Relaxed structures from a DFT study of Ge on Ga's site at the As core of the 90° Shockley partial in GaAs (F-43m)

They can include metastable forms and reference structures, such as a clean host or a free molecule. Learned potentials proposed many of the starting structures, and made any amorphous part.

The defect in the dipole's cell (As288Ga287Ge, charge +1), relaxed in r2SCAN:
576
Lattice="19.6274 -19.6999 0.0151 21.968 19.6999 -0.0305 0 0 16.0337" pbc="T T T"
Ga 22.727 -15.996 0.009
As 22.626 -13.54 0.006
Ga 18.019 -12.701 0.009
As 10.984 -10.253 0.027
As 17.974 -10.245 0.007
Ga 20.297 -9.431 0.005
As 20.328 -6.973 0.006
As 27.201 -6.994 -0.001
Ga 22.646 -6.152 0.002
Ga 29.504 -6.209 0.018
Ga 8.594 -6.114 0.017
Ga 15.707 -6.138 0
As 8.504 -3.659 0.017
As 22.767 -3.692 0
As 29.558 -3.748 0.011
Ga 3.809 -2.865 0.014
Ga 18.194 -2.867 0
Ga 25.086 -2.864 -0.008
As 18.537 -0.424 0
Ga 1.106 0.415 0.021
As 35.443 2.837 -0.005
As 21.144 2.871 -0.004
Ga 16.642 3.748 -0.001
Ga 23.472 3.71 -0.007
Ga 37.785 3.731 0.001
As 30.59 6.118 0.027
As 16.71 6.183 0.005
As 23.58 6.164 -0.003
Ga 19.002 6.989 -0.003
Ga 25.905 6.982 0
As 12.133 9.405 -0.014
As 19.021 9.436 0.002
As 25.943 9.441 -0.002
Ga 14.428 10.198 0.025
Ga 21.317 10.264 -0.007
Ga 28.266 10.268 0.009
As 21.278 12.72 -0.01
As 28.244 12.729 -0.006
Ga 16.686 13.457 -0.01
Ga 23.581 13.544 -0.013
As 23.472 15.999 -0.022
Ga 18.849 16.793 -0.019
As 3.446 -0.415 0.077
Ga 7.908 0.396 0.057
Ga 30.582 3.642 0.052
As 14.403 12.639 0.067
Ga 31.866 -3.029 0.213
Ga 13.89 0.616 0.268
As 32.424 -0.632 0.719
Ga 11.645 0.606 1.302
As 34.71 -0.63 1.74
Ga 12.18 -6.047 1.943
As 12.243 -3.567 1.851
As 28.793 -0.472 1.948
Ga 24.329 0.427 1.931
As 10.97 2.927 1.894
Ga 8.705 7.005 1.944
As 16.994 -16.818 2.012
Ga 19.303 -15.979 2.016
As 19.177 -13.529 2.012
As 26.047 -13.509 1.988
Ga 14.514 -12.738 2.016
Ga 21.486 -12.712 2.009
As 14.464 -10.26 2.009
As 21.444 -10.258 2.007
As 28.306 -10.263 1.988
Ga 30.615 -9.516 2
Ga 9.812 -9.384 2.03
Ga 16.809 -9.432 2.014
Ga 23.747 -9.433 2.006
As 30.604 -7.087 2.007
As 16.842 -6.965 2.019
As 23.772 -6.981 2.005
As 9.829 -6.895 2.016
Ga 19.182 -6.152 2.012
Ga 26.076 -6.177 2.001
As 5.023 -3.668 2.026
As 19.309 -3.692 2.016
As 26.168 -3.718 1.998
Ga 35.104 -3.055 2.008
Ga 21.646 -2.858 2.001
Ga 28.471 -2.937 2.013
Ga 14.688 -2.808 1.978
As 21.976 -0.409 1.983
Ga 17.503 0.41 2.03
Ga 39.278 0.425 1.973
As 4.238 2.87 1.999
As 17.718 2.868 2.003
As 24.64 2.875 1.986
Ge 34.149 3.583 2.009
Ga 20.02 3.698 2.003
Ga 27.008 3.676 1.996
Ga 6.494 3.751 1.96
Ga 13.212 3.816 1.968
As 27.083 6.144 2
As 34.107 6.087 1.998
As 13.27 6.234 2
As 20.127 6.154 2.002
Ga 15.573 6.98 2.009
Ga 22.432 6.989 2.002
Ga 29.424 6.956 2.04
As 15.58 9.416 2.025
As 22.469 9.446 2.001
As 29.459 9.439 2.014
Ga 17.868 10.237 2.007
Ga 24.781 10.275 2.001
As 17.83 12.686 2.006
As 24.758 12.734 1.995
Ga 20.114 13.52 1.996
Ga 27.076 13.572 2.001
As 20.004 15.976 1.984
Ga 22.285 16.814 1.981
As 21.96 19.272 1.986
Ga 32.888 -6.313 2.113
Ga 7.345 -2.792 2.063
As 15.213 -0.4 2.059
Ga 4.648 0.422 2.065
As 31.696 2.787 2.133
As 32.851 -3.879 2.238
As 7.03 -0.339 2.202
Ga 31.046 0.367 2.466
As 11.757 -0.362 3.632
Ga 11.194 -2.75 3.912
As 38.072 -0.428 3.912
Ga 27.648 0.403 3.903
Ga 35.684 0.39 3.862
Ga 9.859 3.796 3.923
As 9.846 6.228 3.941
As 20.442 -16.824 4.02
Ga 22.737 -15.994 4.022
As 15.686 -13.533 4.024
As 22.622 -13.545 4.015
Ga 18.017 -12.71 4.016
Ga 24.914 -12.724 4.007
As 10.984 -10.262 4.022
As 17.976 -10.255 4.014
As 24.867 -10.278 4.008
Ga 27.163 -9.483 3.997
Ga 13.308 -9.382 4.009
Ga 20.298 -9.438 4.011
As 20.331 -6.982 4.01
As 27.159 -7.048 4.005
As 13.325 -6.897 3.982
Ga 29.467 -6.341 4.011
Ga 22.644 -6.154 4.007
Ga 15.684 -6.107 4.021
Ga 8.672 -5.998 4.027
As 29.459 -3.923 4.001
As 36.236 -3.772 4.033
As 22.763 -3.698 4.002
As 15.781 -3.642 4.029
As 8.7 -3.493 4.03
Ga 3.784 -2.877 4.019
Ga 25.076 -2.877 3.998
Ga 18.164 -2.848 4.017
As 3.443 -0.422 4.018
As 25.35 -0.422 3.972
Ga 1.128 0.421 3.996
Ga 14.056 0.394 4.046
Ga 20.875 0.421 4.022
As 28.157 2.828 4.017
As 14.286 2.867 3.956
As 21.157 2.872 4.002
As 35.411 2.861 4
As 7.574 2.995 3.989
Ga 16.58 3.681 4.001
Ga 23.486 3.706 3.994
Ga 37.781 3.719 3.967
As 16.68 6.136 4.011
As 23.594 6.167 4
Ga 32.92 6.948 4.039
Ga 12.137 7.011 4.002
Ga 18.978 6.959 4.005
Ga 25.92 6.994 4.002
As 12.128 9.439 4.009
As 19.009 9.412 4.007
As 25.966 9.462 4.001
Ga 14.437 10.188 4.037
Ga 21.304 10.25 4.005
Ga 28.294 10.308 4.011
As 21.269 12.706 4
As 28.305 12.79 3.999
Ga 16.686 13.474 4.019
Ga 23.57 13.532 3.997
As 23.454 15.987 3.987
Ga 18.85 16.813 3.979
As 18.527 -0.406 4.074
As 30.585 6.107 4.076
As 14.421 12.619 4.078
Ga 31.669 -3.055 4.244
Ga 30.57 3.629 4.161
Ga 8.07 0.606 4.288
As 31.155 -0.647 4.782
Ga 10.309 0.596 5.327
As 28.851 -0.624 5.764
As 34.775 -0.473 5.926
Ga 39.248 0.417 5.929
As 10.94 2.919 5.905
As 16.948 -16.826 6.016
Ga 19.271 -15.994 6.017
As 19.164 -13.54 6.024
As 26.045 -13.507 6.025
Ga 14.515 -12.689 6.027
Ga 21.476 -12.723 6.021
As 21.434 -10.268 6.018
As 28.309 -10.264 6.001
As 14.488 -10.227 6.008
Ga 30.61 -9.489 6.029
Ga 9.814 -9.39 6.032
Ga 16.823 -9.417 6.017
Ga 23.737 -9.445 6.01
As 30.603 -7.057 6.038
As 16.858 -6.961 6.01
As 23.756 -6.995 6.013
As 9.829 -6.901 6.027
Ga 26.061 -6.207 6.011
Ga 19.193 -6.15 6.013
Ga 12.176 -6.049 6.008
As 26.127 -3.759 6.011
As 4.998 -3.698 6.015
As 19.32 -3.695 6.008
As 12.231 -3.564 6.005
Ga 28.424 -3.031 5.986
Ga 21.655 -2.863 6.009
Ga 35.078 -2.946 6.017
Ga 7.306 -2.811 6.014
As 21.991 -0.416 6.017
Ga 24.307 0.439 5.997
As 4.234 2.876 6.014
As 17.697 2.864 6.01
As 24.625 2.884 6.005
Ga 13.232 3.708 5.97
Ga 20.013 3.687 6.003
Ga 26.979 3.703 6.001
Ga 6.5 3.753 6.019
As 20.121 6.146 6.008
As 13.256 6.158 5.99
As 27.073 6.163 6.013
As 34.156 6.167 6.022
Ga 8.711 6.997 5.962
Ga 15.553 6.954 6.017
Ga 22.43 6.977 6.004
As 15.573 9.397 6.038
As 22.466 9.435 6.006
As 29.453 9.457 6.023
Ga 17.866 10.217 6.012
Ga 24.779 10.26 6.005
As 17.837 12.664 6.011
As 24.749 12.718 5.999
Ga 20.114 13.527 6.002
Ga 27.064 13.549 5.997
As 20.003 15.987 5.989
Ga 22.286 16.825 5.989
As 21.972 19.286 5.963
Ga 32.898 -6.297 6.092
Ga 14.644 -2.78 6.056
As 6.749 -0.402 6.094
Ga 4.47 0.413 6.055
Ga 17.327 0.419 6.071
Ga 34.204 3.714 6.059
Ga 29.41 6.984 6.057
As 32.868 -3.859 6.174
As 14.934 -0.332 6.197
As 31.899 2.822 6.164
Ga 32.549 0.439 6.467
As 10.199 -0.389 7.637
Ga 10.816 -2.774 7.912
As 25.507 -0.421 7.938
Ga 27.895 0.418 7.899
Ga 35.931 0.392 7.884
Ga 9.873 3.766 7.925
As 20.425 -16.826 8.026
Ga 22.721 -15.997 8.026
As 15.682 -13.525 8.03
As 22.625 -13.54 8.024
Ga 18.007 -12.703 8.029
Ga 24.909 -12.682 8.016
As 10.98 -10.243 8.04
As 17.973 -10.246 8.026
As 24.879 -10.238 8.016
Ga 13.316 -9.407 8.017
Ga 20.295 -9.432 8.023
Ga 27.184 -9.442 8.005
As 20.327 -6.974 8.023
As 27.201 -6.993 8.016
As 13.357 -6.938 7.99
Ga 22.645 -6.153 8.019
Ga 29.504 -6.207 8.035
Ga 8.594 -6.114 8.033
Ga 15.707 -6.136 8.017
As 36.226 -3.794 8.005
As 8.504 -3.659 8.033
As 15.835 -3.681 8.011
As 22.766 -3.692 8.017
As 29.56 -3.747 8.029
Ga 3.808 -2.865 8.031
Ga 18.194 -2.866 8.017
Ga 25.084 -2.865 8.01
As 18.538 -0.423 8.016
As 38.224 -0.436 7.966
Ga 1.103 0.415 8.038
Ga 20.857 0.423 8
As 35.444 2.83 8.017
As 7.629 2.876 8
As 21.145 2.871 8.011
As 28.181 2.858 7.984
As 14.361 2.997 8.007
Ga 16.642 3.748 8.016
Ga 23.473 3.71 8.008
Ga 37.755 3.72 8.007
As 30.597 6.113 8.05
As 9.841 6.2 7.961
As 16.71 6.183 8.021
As 23.58 6.164 8.013
Ga 12.139 6.974 7.992
Ga 19.002 6.989 8.014
Ga 25.905 6.981 8.019
Ga 32.929 6.973 8.027
As 12.133 9.406 8.003
As 19.021 9.437 8.019
As 25.944 9.44 8.015
Ga 14.428 10.199 8.042
Ga 21.317 10.265 8.01
Ga 28.267 10.268 8.028
As 21.278 12.72 8.007
As 28.245 12.73 8.011
Ga 16.685 13.461 8.007
Ga 23.58 13.545 8.004
As 23.471 16 7.995
Ga 18.848 16.797 7.997
As 3.443 -0.415 8.093
Ga 7.908 0.396 8.075
Ga 30.572 3.629 8.111
As 14.403 12.64 8.085
Ga 31.869 -3.021 8.232
Ga 13.89 0.616 8.285
As 32.428 -0.629 8.743
Ga 11.646 0.606 9.318
As 34.721 -0.615 9.758
As 12.244 -3.565 9.868
Ga 24.327 0.427 9.949
As 10.971 2.927 9.911
As 16.977 -16.814 10.029
Ga 19.286 -15.982 10.032
As 19.172 -13.531 10.029
As 26.046 -13.509 10.004
Ga 14.472 -12.733 10.033
Ga 21.48 -12.713 10.026
As 14.469 -10.255 10.026
As 21.442 -10.26 10.024
As 28.306 -10.263 10.005
Ga 30.615 -9.515 10.017
Ga 9.813 -9.378 10.047
Ga 16.806 -9.427 10.031
Ga 23.745 -9.434 10.023
As 30.605 -7.086 10.024
As 16.844 -6.961 10.035
As 23.771 -6.982 10.022
As 9.829 -6.891 10.033
Ga 19.182 -6.15 10.028
Ga 26.075 -6.178 10.017
Ga 12.18 -6.045 9.96
As 5.023 -3.667 10.043
As 19.309 -3.691 10.033
As 26.166 -3.719 10.014
Ga 35.104 -3.037 10.024
Ga 21.645 -2.857 10.018
Ga 28.468 -2.936 10.029
Ga 14.688 -2.807 9.995
As 28.789 -0.476 9.964
As 21.974 -0.409 10
Ga 17.504 0.411 10.047
Ga 39.272 0.433 9.989
As 4.233 2.87 10.016
As 17.719 2.868 10.02
As 24.635 2.874 10.003
Ga 34.145 3.583 10.026
Ga 20.021 3.698 10.019
Ga 27.002 3.675 10.014
Ga 6.49 3.75 9.976
Ga 13.213 3.816 9.985
As 27.084 6.143 10.017
As 34.101 6.081 10.012
As 13.27 6.234 10.017
As 20.127 6.153 10.019
Ga 8.705 7.005 9.961
Ga 15.574 6.98 10.026
Ga 22.432 6.989 10.018
As 15.58 9.417 10.042
As 22.47 9.446 10.017
As 29.46 9.439 10.031
Ga 17.868 10.238 10.024
Ga 24.782 10.275 10.017
As 17.829 12.688 10.023
As 24.759 12.734 10.012
Ga 20.113 13.522 10.013
Ga 27.076 13.573 10.018
As 20.003 15.977 10.001
Ga 22.283 16.816 9.997
As 21.955 19.273 10.002
Ga 32.888 -6.309 10.131
Ga 7.345 -2.792 10.08
As 15.214 -0.398 10.076
Ga 4.646 0.422 10.082
Ga 29.426 6.955 10.057
As 7.029 -0.34 10.219
As 31.704 2.774 10.153
As 32.854 -3.875 10.255
Ga 31.029 0.398 10.469
As 11.757 -0.362 11.649
Ga 11.194 -2.749 11.93
As 38.072 -0.429 11.93
Ga 27.643 0.404 11.918
Ga 35.693 0.416 11.895
Ga 9.858 3.797 11.939
As 20.433 -16.824 12.036
Ga 22.73 -15.995 12.039
As 15.679 -13.537 12.029
As 22.62 -13.545 12.03
Ga 18.005 -12.712 12.03
Ga 24.913 -12.725 12.024
As 10.981 -10.253 12.042
As 17.975 -10.256 12.029
As 24.866 -10.278 12.024
Ga 27.162 -9.483 12.014
Ga 13.306 -9.378 12.02
Ga 20.296 -9.439 12.027
As 20.331 -6.982 12.027
As 27.158 -7.048 12.021
As 13.326 -6.893 11.999
Ga 29.466 -6.34 12.027
Ga 22.644 -6.154 12.023
Ga 15.685 -6.105 12.037
Ga 8.673 -5.998 12.045
As 29.459 -3.923 12.016
As 36.234 -3.767 12.048
As 22.762 -3.698 12.019
As 15.782 -3.641 12.046
As 8.701 -3.492 12.048
Ga 3.783 -2.877 12.036
Ga 25.074 -2.877 12.014
Ga 18.165 -2.847 12.034
As 3.44 -0.422 12.035
As 25.347 -0.423 11.989
Ga 1.125 0.421 12.011
Ga 20.875 0.421 12.039
As 28.144 2.83 12.039
As 14.287 2.867 11.972
As 21.157 2.872 12.02
As 35.414 2.861 12.016
As 7.573 2.995 12.005
Ga 16.581 3.681 12.018
Ga 23.486 3.705 12.013
Ga 37.752 3.708 11.994
As 16.681 6.136 12.028
As 9.846 6.228 11.957
As 23.593 6.166 12.017
Ga 12.136 7.011 12.019
Ga 18.978 6.959 12.022
Ga 25.92 6.993 12.017
Ga 32.931 6.959 12.016
As 12.128 9.439 12.025
As 19.009 9.412 12.023
As 25.967 9.462 12.017
Ga 21.305 10.25 12.021
Ga 28.295 10.309 12.025
As 21.269 12.706 12.016
As 28.305 12.791 12.016
Ga 16.685 13.479 12.035
Ga 23.57 13.533 12.013
As 23.453 15.987 12.003
Ga 18.849 16.816 11.997
As 18.527 -0.405 12.092
Ga 14.056 0.394 12.063
Ga 30.555 3.622 12.136
As 30.591 6.105 12.087
Ga 14.437 10.189 12.054
As 14.421 12.62 12.094
Ga 31.667 -3.05 12.257
Ga 8.07 0.606 12.305
As 31.15 -0.643 12.784
Ga 10.309 0.596 13.343
As 28.85 -0.625 13.776
As 34.774 -0.473 13.947
Ga 39.249 0.418 13.942
As 10.94 2.919 13.921
As 16.947 -16.825 14.034
Ga 19.271 -15.994 14.041
As 19.164 -13.54 14.036
As 26.045 -13.507 14.041
Ga 14.514 -12.689 14.028
Ga 21.476 -12.723 14.036
As 21.434 -10.268 14.034
As 28.309 -10.264 14.018
As 14.488 -10.227 14.021
Ga 30.61 -9.489 14.046
Ga 9.815 -9.391 14.046
Ga 16.823 -9.418 14.03
Ga 23.736 -9.446 14.026
As 16.858 -6.961 14.026
As 23.756 -6.996 14.029
As 9.829 -6.901 14.048
Ga 26.06 -6.207 14.027
Ga 19.193 -6.15 14.029
Ga 12.177 -6.049 14.024
As 26.127 -3.759 14.027
As 4.998 -3.698 14.031
As 19.32 -3.695 14.025
As 12.231 -3.564 14.022
Ga 28.424 -3.031 14
Ga 21.655 -2.863 14.026
Ga 35.078 -2.946 14.035
Ga 7.306 -2.811 14.031
As 21.992 -0.416 14.035
Ga 24.308 0.439 14.014
As 4.234 2.875 14.029
As 17.697 2.864 14.028
As 24.623 2.885 14.026
Ga 13.232 3.708 13.986
Ga 20.013 3.687 14.021
Ga 26.976 3.704 14.017
Ga 34.202 3.712 14.036
Ga 6.5 3.753 14.034
As 20.121 6.146 14.025
As 13.256 6.158 14.007
As 27.073 6.164 14.03
As 34.156 6.166 14.018
Ga 8.711 6.997 13.979
Ga 15.553 6.954 14.033
Ga 22.43 6.977 14.02
As 22.466 9.435 14.023
As 29.453 9.458 14.039
Ga 17.866 10.217 14.028
Ga 24.779 10.26 14.021
As 17.837 12.665 14.026
As 24.749 12.718 14.016
Ga 20.114 13.527 14.018
Ga 27.064 13.55 14.014
As 20.004 15.987 14.005
Ga 22.286 16.825 14.006
As 21.972 19.286 13.982
As 30.603 -7.058 14.055
Ga 32.898 -6.297 14.108
Ga 14.644 -2.78 14.073
As 6.749 -0.402 14.111
Ga 4.47 0.413 14.071
Ga 17.328 0.419 14.088
Ga 29.409 6.986 14.056
As 15.573 9.397 14.054
As 32.866 -3.859 14.188
As 14.934 -0.332 14.214
As 31.898 2.82 14.155
Ga 32.544 0.438 14.47
As 10.199 -0.389 15.653
Ga 10.816 -2.775 15.929
Ga 27.903 0.416 15.91
Ga 35.929 0.366 15.913
Ga 9.874 3.766 15.941
As 20.433 -16.826 16.043
As 15.69 -13.521 16.035
Ga 24.91 -12.681 16.033
As 24.88 -10.238 16.033
Ga 13.318 -9.411 16.028
Ga 27.184 -9.442 16.021
As 13.357 -6.941 16.008
As 36.228 -3.797 16.02
As 15.834 -3.683 16.028
As 25.511 -0.42 15.955
As 38.229 -0.435 15.984
Ga 20.857 0.422 16.017
As 7.629 2.876 16.015
As 28.19 2.858 16.002
As 14.36 2.997 16.023
As 9.841 6.2 15.978
Ga 12.139 6.973 16.008
Ga 32.921 6.96 16.006
